Calculated properties

PBEsol on r²SCAN geometries run on amorphous Al2O3 film with Mo(110) top and bottom electrodes and 6.2 × 10¹⁴ cm⁻² of extra oxygen, interstitial Cl (2.2 Å into the amorphous Al2O3 from the electrode's outer plane; nearest its centre are Cl at 0.0 Å, Al at 2.2 Å and Mo at 2.5 Å) in a stack (remark: atoms' shifts narrowly missed their lab check; one small model of the interface; the stack has a lower, rebuilt form; includes a wider rearrangement of the stack) finished: initial-state Al 2p binding-energy shift caused by the defect (one atom 2.2 Å from the defect's centre) = -0.12 eV, initial-state Mo 3d binding-energy shift caused by the defect (one atom 2.5 Å from the defect's centre) = -0.37 eV, initial-state Al 2p binding-energy shift caused by the defect (one atom 2.5 Å from the defect's centre) = -0.19 eV, initial-state O 1s binding-energy shift caused by the defect (one atom 2.7 Å from the defect's centre, the lower in value of 2 sorts there) = -1.02 eV, initial-state O 1s binding-energy shift caused by the defect (one atom 2.7 Å from the defect's centre, the higher in value of 2 sorts there) = -0.55 eV, initial-state O 1s binding-energy shift caused by the defect (one atom 2.8 Å from the defect's centre, the lower in value of 2 sorts there) = -0.11 eV
PBEsol on HSE06 geometries run on amorphous Al2O3 on amorphous InGaZn4O7, Zn on Al's site (charge -1; 2.1 Å into the amorphous Al2O3 from the interface; nearest its centre are Zn at 0.0 Å, O at 1.9 Å and O at 1.9 Å) in a stack (remark: atoms' shifts narrowly missed their lab check; one small model of the interface) finished: initial-state Al 2p binding-energy shift caused by the defect (one atom 2.9 Å from the defect's centre, the higher in value of 2 sorts there) = -0.53 eV, initial-state Al 2p binding-energy shift caused by the defect (one atom 3.0 Å from the defect's centre) = -0.30 eV, initial-state Zn 2p binding-energy shift caused by the defect (one atom 3.1 Å from the defect's centre, the lower in value of 2 sorts there) = -0.50 eV, initial-state Zn 2p binding-energy shift caused by the defect (one atom 3.1 Å from the defect's centre, the higher in value of 2 sorts there) = -0.38 eV, initial-state Al 2p binding-energy shift caused by the defect (one atom 3.1 Å from the defect's centre) = -0.57 eV, initial-state O 1s binding-energy shift caused by the defect (one atom 3.3 Å from the defect's centre) = -0.31 eV
PBEsol on r²SCAN geometries run on TiN(001)/a-Al2O3/TiN(001) MIM structure, N on O's site (2.1 Å into the amorphous Al2O3 from the electrode's outer plane; nearest its centre are N at 0.0 Å, Al at 1.8 Å and Al at 1.9 Å) in a stack (remark: atoms' shifts narrowly missed their lab check; one small model of the interface; the stack has a lower, rebuilt form) finished: initial-state Al 2p binding-energy shift caused by the defect (one atom 1.8 Å from the defect's centre) = -0.80 eV, initial-state Al 2p binding-energy shift caused by the defect (one atom 1.9 Å from the defect's centre, the lower in value of 2 sorts there) = -0.59 eV, initial-state Al 2p binding-energy shift caused by the defect (one atom 1.9 Å from the defect's centre, the higher in value of 2 sorts there) = -0.50 eV, initial-state Ti 2p binding-energy shift caused by the defect (one atom 2.1 Å from the defect's centre) = 0.13 eV, initial-state O 1s binding-energy shift caused by the defect (one atom 2.6 Å from the defect's centre) = -0.39 eV, initial-state O 1s binding-energy shift caused by the defect (mean over 3 atoms 2.8 Å from the defect's centre) = -0.21 eV
PBEsol on HSE06 geometries run on Al2O3 on (0001)-oriented SiC (4H polytype), O vacancy (charge +2; 2.9 Å into the amorphous Al2O3 from the interface at the Si face (0001) of 4H-SiC; nearest its centre are Al at 2.2 Å, O at 2.3 Å and Al at 2.4 Å) in a stack (remark: atoms' shifts narrowly missed their lab check; one small model of the interface; includes a wider rearrangement of the stack; atoms move off their sites) finished: initial-state Al 2p binding-energy shift caused by the defect (mean over 2 atoms 3.0 Å from the defect's centre, the lower in value of 2 sorts there) = 0.17 eV, initial-state Al 2p binding-energy shift caused by the defect (one atom 3.0 Å from the defect's centre, the higher in value of 2 sorts there) = 0.66 eV, initial-state O 1s binding-energy shift caused by the defect (one atom 3.0 Å from the defect's centre, the lower in value of 2 sorts there) = 0.50 eV, initial-state O 1s binding-energy shift caused by the defect (one atom 3.0 Å from the defect's centre, the higher in value of 2 sorts there) = 0.62 eV, initial-state O 1s binding-energy shift caused by the defect (one atom 3.1 Å from the defect's centre, the lower in value of 2 sorts there) = 0.41 eV, initial-state O 1s binding-energy shift caused by the defect (one atom 3.1 Å from the defect's centre, the higher in value of 2 sorts there) = 1.63 eV
PBEsol on HSE06 geometries run on Si3N4/Al0.25Ga0.75N (polar faces), interstitial H (charge -1; 2.6 Å into the Al0.25Ga0.75N from the interface at the metal face (0001) of Al0.25Ga0.75N; nearest its centre are H at 0.0 Å, Al at 1.8 Å and Al at 1.8 Å) in a stack (remark: atoms' shifts narrowly missed their lab check; one small model of the interface) finished: initial-state Al 2p binding-energy shift caused by the defect (mean over 2 atoms 1.8 Å from the defect's centre) = -0.56 eV, initial-state Ga 2p binding-energy shift caused by the defect (one atom 1.9 Å from the defect's centre) = -0.67 eV, initial-state N 1s binding-energy shift caused by the defect (one atom 2.3 Å from the defect's centre, the 4th highest in value of 4 sorts there) = -0.77 eV, initial-state N 1s binding-energy shift caused by the defect (one atom 2.3 Å from the defect's centre, the 3rd highest in value of 4 sorts there) = -0.71 eV, initial-state N 1s binding-energy shift caused by the defect (one atom 2.3 Å from the defect's centre, the 2nd highest in value of 4 sorts there) = -0.55 eV, initial-state N 1s binding-energy shift caused by the defect (mean over 2 atoms 2.3 Å from the defect's centre, the highest in value of 4 sorts there) = -0.48 eV
PBEsol on HSE06 geometries run on Al2O3/Al0.25Ga0.75N(0001) stack, O vacancy (charge 0; 1.7 Å into the amorphous Al2O3 from the interface at the N face (000-1) of Al0.25Ga0.75N; nearest its centre are H at 0.4 Å, Al at 1.9 Å and Al at 2.0 Å) in a stack (remark: atoms' shifts narrowly missed their lab check; one small model of the interface; the glass has partly ordered; atoms move off their sites; a bond of the stack has broken) finished: initial-state Al 2p binding-energy shift caused by the defect (one atom 1.9 Å from the defect's centre) = 0.54 eV, initial-state Al 2p binding-energy shift caused by the defect (one atom 2.0 Å from the defect's centre) = 0.46 eV, initial-state O 1s binding-energy shift caused by the defect (one atom 2.3 Å from the defect's centre) = 0.75 eV, initial-state Al 2p binding-energy shift caused by the defect (one atom 2.4 Å from the defect's centre) = 0.12 eV, initial-state O 1s binding-energy shift caused by the defect (one atom 2.4 Å from the defect's centre) = 0.85 eV, initial-state O 1s binding-energy shift caused by the defect (one atom 2.7 Å from the defect's centre) = 0.35 eV